Computed values

1. Ti2AlN (P63/mmc), La migration by the vacancy mechanism, on Al's site, paired with a vacancy of Al: DFT-r2SCAN (remark: not checked against measurements) impurity–vacancy binding energy (positive if attractive) 1.22 eV
2. 4H-SiC, O at an interstitial site complexed with Mg replacing Si, 4H polytype, charge +1, spin 1/2, on the quasi-cubic site of Si, about C1 symmetry, nucleus: Si with 4 C at 1.86 to 1.88 Å, 1.86 Å from the atom with the most spin, the lower in isotropic coupling's size of 2 such: DD-PBE0 on HSE06 geometries (remark: the isotropic part lacks core polarization) ²⁹Si isotropic hf coupling (Axx + Ayy + Azz)/3 25.1 MHz, silicon-29 dipolar hyperfine coupling constant (A∥ − A_iso)/2 0.50 MHz
3. Si dangling bond backed by two O and one Si near the SiO2/Si(111) interface, 1.4 Å into the amorphous SiO2 from interface 1, total charge 0, reaction: Si• + H2O → Si-OH + H: HSE06 + transition-state theory with a kT/h prefactor (remark: one path at one site in one model; the bonds that change differ from those named; the released atom ends up bonded, not free; an end point may not be fully relaxed; the path dips below its end; only one step of a longer route, starting from an intermediate; not checked against measurements) zero-point-corrected log10 of the reverse reaction rate in s⁻¹ at 125 °C 6.3, zero-point-corrected log10 of the reverse reaction rate in s⁻¹ at 400 °C 9.2
4. AlH2(iPr-amd) adsorbed on Al/Cu-terminated θ-CuAl2(101), iPr-amd: N,N'-diisopropylacetamidinate: RPBE//rev-vdW-DF2 (remark: the same calculation in rev-vdW-DF2 missed its lab check) ΔE_ads (negative for stable adsorption) 0.25 eV, reaction energy to form it from solid aluminum and gaseous CH4, NH3 and H2 8.19 eV
5. bare monoclinic HfO2(001), surface Hf atom (bonded to 6 O, and to F of the adsorbate; 1.1 Å below the adsorbate-free surface's top heavy atom) beside intact adsorbed SiF4, coverage 0.95 per nm²: PBEsol ΔSCF on r2SCAN+rVV10 geometries (remark: its lab check passed, but had no case like this; the surface is metastable, as it has a lower form; its calibration, in a metal, may not carry over; at best metastable, as a reacted form is lower; a bond of the surface opens; less sure for a transition metal in a compound) Hf 4f7/2 core-level binding energy (CLBE, from the surface's pre-adsorption vacuum level, aligned to one measured peak) 22.05 eV
6. aqueous SiF3-OSiH3 + HF2⁻ reaction (Si–O cleavage, SiO2 cluster model), 6 added explicit waters, c(etchant) = 1 mol/L, along the associative path: LC-ωPBE-D3(BJ)/SMD//B3LYP-D4 (remark: this method missed its lab check) ΔG‡ of TS4 (Si–O bond scission) measured from the separated reactants at 25 °C -11.3 kJ mol⁻¹, Gibbs free energy of the product complex relative to the separated reactants at 25 °C -17.5 kJ mol⁻¹
7. O3 adsorbed on diamond(111), with one H on each top C atom, coverage 1.14 per nm², intact: r2SCAN+rVV10 (remark: the gap nearly closes, so it's sensitive to the cell and method) adsorption-induced deformation energy of the surface 0.02 eV, E_def(adsorbate) 0.08 eV, adsorbate-surface interaction energy E_int at the adsorbed geometry -0.73 eV, nonlocal dispersion contribution to the adsorption energy -0.13 eV, change in zero-point energy upon adsorption 0.00 eV, maximum harmonic frequency of the adsorbate 1087 cm-1
8. exchange reaction WOF4(g) + Ga(CH3)3(g) → WO(CH3)F3(g) + Ga(CH3)2F(g): PW6B95-D3(BJ)//ωB97X-D3(BJ) (remark: not checked against measurements; a lower saddle may exist) enthalpy of activation at 298 K (singlet pathway, from separated reactants) 6.9 kJ mol⁻¹
9. amorphous In-Ga-Zn oxide (In:Ga:Zn = 2:1:3), Zn atom (neighbours O at 1.93, 1.94, 1.98 and 2.43 Å; nearest metal Zn at 2.92 Å; 3.85 Å from the defect) at an O vacancy (charge +2; the missing O was bonded to 3 In and 1 Zn; nearest metals Zn at 2.1 Å, In at 2.2 Å, In at 2.4 Å, In at 2.6 Å and In at 3.5 Å): LAK ΔSCF on r2SCAN geometries (remark: not checked against measurements; a learned potential made the glass; includes a lasting rearrangement of the glass; without the cell's charged background, about 0.2 eV higher per unit of positive charge) Zn 2p binding energy relative to the average for zinc in the defect-free film 0.38 eV
10. amorphous indium gallium zinc oxide with an atomic ratio of In:Ga:Zn = 5:1:6, O atom (bonded to 1 Ga and 3 Zn; 2.93 Å from the defect) at an O vacancy (charge +2; the missing O was bonded to 1 In, 1 Ga and 2 Zn; nearest metals Zn at 1.9 Å, Zn at 2.2 Å, Ga at 2.4 Å, In at 2.6 Å and Zn at 3.1 Å): HSE06 on r2SCAN geometries (remark: such values missed their lab check; a learned potential made the glass) electric quadrupole coupling constant C_Q of the O-17 nucleus -3.28 MHz
11. gaseous AlH2(CF3), name: dihydrido(trifluoromethyl)aluminium: binary-encounter-Bethe (BEB) theory on Hartree-Fock orbitals with an ωB97M-V threshold (remark: not checked against measurements) electron collisional ionisation rate coefficient in a Maxwellian plasma with kT_e = 2 eV 7.3e-17 m³/s, electron collisional ionisation rate coefficient in a Maxwellian plasma with kT_e = 3 eV 7.8e-16 m³/s, electron collisional ionisation rate coefficient in a Maxwellian plasma with kT_e = 5 eV 6.4e-15 m³/s, electron collisional ionisation rate coefficient in a Maxwellian plasma with kT_e = 10 eV 4e-14 m³/s
12. clean Si(001)-2×1 with +3.0% in-plane biaxial strain, neutral Bi atom on Si's site, 2.51 nm² surface cell: RPBE//r2SCAN+rVV10 (remark: r2SCAN+rVV10 missed its lab check; a bare dimer is flat rather than buckled in some state; includes a rearrangement of the surface; its electronic state is in doubt; on this stretched face a flat dimer may be lower; the reference has a trapped carrier, so it depends on that one's depth) energy of the atom in the fourth layer under a dimer row relative to the ninth layer -0.57 eV
13. MgO, Hg replacing Mg, spin-polarized, total moment 0 μB at charge state 0 and 1 μB at charge state -1: HISS + one-dimensional multiphonon theory with HSE06 coupling (remark: near or past the s-wave limit, so it only shows fast capture; such values missed their lab check badly, and real capture can be far faster) direct nonradiative multiphonon electron capture cross section at room temperature, initial charge state 0 2.6e-13 cm²
14. a Ga vacancy with added H near the interface of amorphous HfO2 on amorphous InGaZnO4, 1.0 Å into the amorphous InGaZnO4 from interface 1: DFT-HSE06 (remark: one site in one model; a metastable level; the glass itself may hold the carrier; includes a wider rearrangement of the stack; an unsure charge correction; its depth differs with its charge; this method missed its lab check) (+2/+1) charge transition level above the VBM of amorphous InGaZnO4 0.78 eV
15. free h-BN monolayer in vacuum, one impact of a neutral 50 eV Ar atom, incident at 75° from the normal, on a line that passes 1.75 Å from N at the top and 1.78 Å from B at the top, slab at 0 K, at the moment of the greatest force on the projectile: DFT-r2SCAN (remark: not checked against measurements; one trajectory, not a mean) potential energy V (zero for the slab at rest with the projectile far away) 2.91 eV
16. β-Si3N4 (P63/m, #176), N monovacancy complexed with Hf replacing Si, N site type: 3 × Si at mean 1.73 Å, spin polarization 0 μB at q = +1 and 1 μB at q = 0: DD-r2SCAN generalized coordinate change ΔQ, charge states +1/0 2.19 amu^½ Å, maximum ionic displacement between the +1 and 0 charge states 0.15 Å
17. BaF2 (Fm-3m), fluorite-type structure, in shear on (001) along [110], other stresses relaxed: DFT-r2SCAN interatomic distance of the F-F neighbours stretched most by the load at 17.5% strain in shear 3.275 Å, interatomic distance of the F-F neighbours stretched most by the load at 21% strain in shear 3.363 Å
18. N2O(ads) → NO(ads) + N(ads) on Me-amd-precovered (2.5 nm⁻²) Ir(111), 1.61 nm² cell, Me-amd: N,N'-dimethylacetamidinate: rev-vdW-DF2 (remark: this method missed its lab check on clean surfaces' barriers; the barrier may be too high, as the path starts above the reactants' lowest state) activation energy from the adsorbed reactant 0.68 eV, Ea of the reverse step, with the products adsorbed apart as the reference 1.80 eV, apparent activation energy relative to the gas-phase reactant -0.38 eV
19. the aqueous conversion of [Pb(C4H5O6)(H2O)3]⁺ (seesaw, singlet, ligand bound by 1 carboxyl O, protonated at alcohol O ×2 and carboxyl O) to [Pb(C4H5O6)(H2O)5]⁺ (pentagonal pyramidal, singlet, ligand bound by 1 carboxyl O, protonated at alcohol O ×2 and carboxyl O), balanced by liquid water; ligand, in any protonation state: L-tartrate: ωB97M-V/SMD//B3LYP-D4 with 12 explicit outer waters and a learned potential's vibrations (remark: not checked against measurements; unsure by about 10 kJ/mol) standard free energy change ΔG° at 25 °C 21.0 kJ mol⁻¹
20. AlN, Na replacing Al, charge +2, spin 1, about C3v symmetry, nucleus: Al with 4 N at 1.87 to 1.91 Å, 3.25 Å from the atom with the most spin, mean of 3 alike: r2SCAN on HSE06 geometries (remark: the ground state is unsure; may be spin-contaminated) aluminum-27 nuclear quadrupole coupling eQV_zz/h 5.15 MHz, net spin within the atom's Voronoi cell 0.003 electrons
21. cleavage of the Si–N bond of the silicon nitride cluster model Si(NH2)2(OH)-NHSiH3 by HF in aqueous solution, no added explicit waters, c(etchant) = 1 mol dm⁻³, via an associative pathway: ωB97M-V/SMD//B3LYP-D4 (remark: this method missed its lab check) Gibbs free energy of the product complex relative to the separated reactants at 25 °C -64.2 kJ mol⁻¹
22. hydroxylated (101) face of α-cristobalite (SiO2) bearing 4.9 Q³ silanols per nm², etch step (*NH)SiF2(CH3) + HF(g) + H2O(g) → *NH2 + H2O(g) + SiF3(CH3)(g) (HF breaking the last Si-N back bond, with H2O as the proton's relay), 1.63 nm² surface cell: HSE06-D3(BJ)//r2SCAN+rVV10 (remark: r2SCAN+rVV10 missed its lab check on barriers) activation energy from the adsorbed state 0.72 eV, transition-state energy minus the sum of the isolated reactant energies -0.61 eV, reverse barrier from the adsorbed products 0.64 eV, effective barrier (largest energy rise from an earlier to a later state along the pathway, including desorption) 0.90 eV
23. Si on Ga's site with added H near the interface of pseudomorphic Al0.25Ga0.75N on GaN(0001), d = 3.6 Å into GaN, interface 1: Ga-polar GaN(0001)/Al0.25Ga0.75N: DFT-HSE06 (remark: one site in one model; not checked against measurements) energy cost of removing the bound H as a free atom with EF at the conduction band edge of GaN 1.11 eV
24. H transfer to the surface (SiH3Cl* → SiH2Cl* + H*) on the Si-terminated Mo3Si(110) slab with a preadsorbed Cl layer of 8.9 atoms nm⁻², surface cell area 1.35 nm²: harmonic transition-state theory on r2SCAN+rVV10//rev-vdW-DF2 (remark: the same calculation in rev-vdW-DF2 missed its lab check on clean surfaces' barriers; the saddle has no imaginary mode on a rigid slab; the layer rearranges into a higher form than its reference, and a lower one may exist; DFT didn't follow the whole path) log10 k_fwd (s⁻¹) at 200 °C -2.6, log10 k_fwd (s⁻¹) at 300 °C -0.4, log10 k_fwd (s⁻¹) at 400 °C 1.2, 300 °C reverse rate constant per site at unit coverages, log10(k/s⁻¹) 7.6, log10 of the reactive uptake coefficient at 300 °C, excluding site blocking by the layer -12.6
25. H interstitial in an amorphous In-Al mixed oxide (In:Al = 2:1 by moles of metal), site-averaged: HISS + transition-state theory with r2SCAN prefactors (remark: a learned potential made the glass; not checked against measurements; only 6 of 12 sites gave a value; in r2SCAN it would probably ionise first at most sites; a larger cell would probably lower r2SCAN's barrier at some sites) log10 of the hop rate (s⁻¹) for the lowest-barrier jump of metal-bound H to form a hydroxyl, charge state -1, 100 °C -2.5, log10 of the hop rate (s⁻¹) for the lowest-barrier jump of metal-bound H to form a hydroxyl, charge state -1, 250 °C 1.9, log10 of the hop rate (s⁻¹) for the lowest-barrier jump of metal-bound H to form a hydroxyl, charge state -1, 400 °C 4.5
26. C on Si's site near the interface of nitrided SiO2 on the polar faces of 4H-SiC, 3.9 Å into the 4H-SiC from interface 2, the C face, (000-1), of 4H-SiC against nitrided SiO2, at a site bonded to 4 C: DFT-HSE06 (remark: one site in one model) net spin moment, q = -2 0.00 Bohr magnetons, nearest-neighbour distance of the C atom (C–C), q = -2 1.604 Å, IAO-based partial atomic charge on C at total charge -2 -0.23 e
27. amorphous indium gallium zinc oxide with an atomic ratio of In:Ga:Zn = 3:1:1, O atom (bonded to 2 In, 1 Ga and 1 Zn; 2.88 Å from the defect) at interstitial H (charge -1; as a hydroxyl; nearest metals Zn at 2.5 Å, Ga at 2.7 Å, In at 2.7 Å, Zn at 2.7 Å and In at 2.9 Å): LAK on r2SCAN geometries (remark: such values missed their lab check; a learned potential made the glass; it may ionize in a larger cell; metals trap two of the electrons, and in HSE06 such forms are almost never as stable as charge +1) electric quadrupole coupling constant C_Q of the O-17 nucleus -2.38 MHz
28. rutile SnO2 (P42/mnm), Ta on Sn's site next to Zn on Sn's site, charge +1, spin 1, about C1 symmetry, nucleus: Sn with 6 O at 2.02 to 2.19 Å, 4.93 Å from the atom with the most spin: PBEsol on HSE06 geometries (remark: not a gapped ground state in this method) net spin within the atom's Voronoi cell -0.006 electrons
29. Zn2SiO4 in the amorphous state, reaction Zn-O + HF → Zn-F + H-O of one molecule with one Zn-O bond, one site picked for a low TS, d(Zn–O) = 2.01 Å, CN(attacked Zn) = 4 O, CN(leaving O) = 1 Si + 3 Zn, angles to the bond at O = 106°, 112°, 113°: r2SCAN+rVV10 (remark: a learned potential made the glass; other bonds change too; the molecule falls apart with no barrier; includes a lasting rearrangement of the glass) ZPVE contribution to the reaction energy ΔEr (w.r.t. the gas-phase reactant and guest-free glass) 0.11 eV
30. Cu (Fm-3m), randomly placed Pd atoms on Cu sites, 25.0 per 100 lattice sites: r2SCAN on PBEsol geometries density of states at the Fermi level 0.31 states/(eV atom)
31. GaInZnO4 (R3m, #160), Ce replacing Ga, ordered host, defect charge +1, defect density 1E20/cm³, carrier scattering of phonons omitted, direction-averaged: r2SCAN + T-matrix and Boltzmann transport (remark: this method missed its lab check on dopants that give free carriers; the real, disordered material conducts heat much less well) LTC at room temperature with the defect modelled solely by its mass difference ΔM 22.4 W/m-K
32. non-crystalline In-Zn oxide of metal composition In:Zn = 2:1, O atom (bonded to 2 In and 2 Zn; 3.44 Å from the defect) at interstitial H (charge -1; as H on metal; nearest metals In at 1.8 Å, In at 1.9 Å, Zn at 2.6 Å, In at 3.2 Å and Zn at 3.5 Å): DFT-r2SCAN (remark: not checked against measurements; a learned potential made the glass; usually not the lowest form at this charge; without the cell's charged background, about 0.2 eV higher per unit of positive charge; with the core hole its sign may differ) initial-state O 1s core-level binding energy shift relative to the O average in the defect-free film 0.03 eV, defect-induced initial-state shift in the O 1s binding energy of the same atom 0.28 eV